r2SCAN gives the O 1s core level of BaLa2O4 (Pnma) (reference: IrO2, in space group 136) a binding energy from the valence band top of 527.22 eV, a binding energy shift of -2.78 eV, an initial state part of the shift of -3.99 eV and a screening part of the shift of 1.21 eV.